Within r2SCAN, TaW<sub>3</sub>Al<sub>12</sub> (Immm) is found to have a density of states within about 0.4 eV of the Fermi level of 0.468 states/eV per atom and an energy of mixing from TaAl3 and WAl3 in the I4/mmm structure of -4.824 meV/atom. Within r2SCAN, Si substituting for Sb in half-Heusler ErNiSb (F-43m) (1 in 8) is found to have a density of states within about 0.4 eV of the Fermi level of 0.507 states/eV per atom, a spin polarisation near the Fermi level of -47.69 %, a net spin moment of the cell of 24.09 μB and a largest spin moment on one atom of 2.952 μB. Within PBEsol, a neutral germanium antisite on the zinc site (4-fold site) in Sr<sub>2</sub>Zn<sub>3</sub>Ga<sub>4</sub>Ge (P-4m2) (simulation box of 30 atoms) is found to have a density of states within about 0.4 eV of the Fermi level of 0.294 states/eV per atom. Within GFN1-xTB (tight binding), oxygen-site fluorine in anti-CdI2-type dititanium monoxide (1 out of 9) is found to have a density of states within about 0.4 eV of the Fermi level of 2.882 states/eV per atom. Within PBEsol, neutral nitrogen in an interstitial position in Ni<sub>3</sub>InSn<sub>5</sub> (P6/mmm) (simulation box of 27 atoms) (remark: doubtful: it relaxed to a cell whose proportions differ from the given one's by over 8%) is found to have a density of states within about 0.4 eV of the Fermi level of 0.531 states/eV per atom. Se substituting for S in 1T-NbS2 (P-3m1) (12.5% Se) was studied in rVV10, where its density of states within about 0.4 eV of the Fermi level equals 0.559 states/eV per atom. Nb<sub>2</sub>TiC<sub>3</sub> (C2/m) was studied in optPBE-vdW, where its density of states within about 0.4 eV of the Fermi level equals 0.347 states/eV per atom. Within r2SCAN+D3(BJ), nitrogen-site hydrogen (next to 5 Sc and 1 Ti) in Sc<sub>3</sub>TiN<sub>4</sub> (Cmmm) (1 out of 16) is found to have a density of states within about 0.4 eV of the Fermi level of 0.234 states/eV per atom.